First-principles data

cubic Tl₆NbAsSe₈ (space group P4̄3m), -3% equibiaxial strain in (001); GLLB-SC; theoretical energy gap 1.2 eV
monoclinic GeC (space group Pm); GGA-PBE; formation energy from the elements 0.7 eV atom⁻¹
KTaO3 (space group Pm-3m), -3% biaxial strain in the (001) plane, other dimensions held; GGA-PBEsol; conduction-band effective mass 0.37 m0; vs measured: unstrained KTaO3 (perovskite, Pm-3m): electron mass = 0.69 m_e
trigonal In₂AuCl₃ (space group P3̄m1); r²SCAN; reciprocal of the direction-averaged inverse hole effective mass 0.591 m0
rhombohedral Pb₂SSe (space group R3̄m), -1.2% equibiaxial strain in (101̄0); GGA-PBE; mean atomic volume 28 Å³ per atom
ScNi2 (space group Fd-3m), +1% biaxial strain in the (001) plane, other dimensions held; GGA-PBEsol; ⟨dNN⟩ 2.557 Å; shortest Ni–X distance (X in the first shell) 2.421 Å; maximum distance from Ni to its first-shell neighbors 2.433 Å
W3Ta3PtAg (space group Pmmm); PET-MAD-S 1.6 (machine-learned potential); formation energy from the elements 0.1 eV atom⁻¹
orthorhombic Dy₆Ni₂Ga (space group Immm); GGA-PBE; lattice constant a 9.227 Å; unit-cell edge length b 9.574 Å; c lattice constant 9.962 Å